First-principles data

formula	symmetry	system	theory	remark	result
Ba2LaRuO6	R-3	-1% uniaxial strain along [11-20]	GGA-PBEsol	not the ground state; without LO-TO splitting	highest phonon wavenumber at q = 0 (without LO–TO splitting) 729 cm^-1
Ga2 Se1 Te2	Cm, no. 8	-	rVV10	-	highest zone-center phonon frequency of the computed cell 237.0 cm^-1
Ba1 P2 Ti2	I4/mmm, no. 139	-	r2SCAN meta-GGA	-	V/N 22.2 Å³/atom
Ba1 Zn1	Pm-3m, no. 221	-	PBEsol+SOC	-	density of states N(E) averaged over approximately EF ± 0.2 eV 0.745 states/eV per atom; average Fermi velocity 6.230 10⁵ m/s
Ga1 O1 Sn2	R3m, no. 160	-	vdW-DF3-opt1	-	calculated VBM–CBM gap 0.00 eV
Ba2 F1 H1 I2	P-4m2, no. 115	uniaxial [110] strain of -0.8%	DD-r²SCANH	-	calculated smallest direct gap 5.592 eV
Au1 Ni1	R-3m, no. 166	-	r²SCAN+rVV10	-	net spin moment 0.39 μB/atom
Au2 K3 Rb1 Sb2	Pm, no. 6	-	r2SCAN meta-GGA	-	V/N 34.9 Å³/atom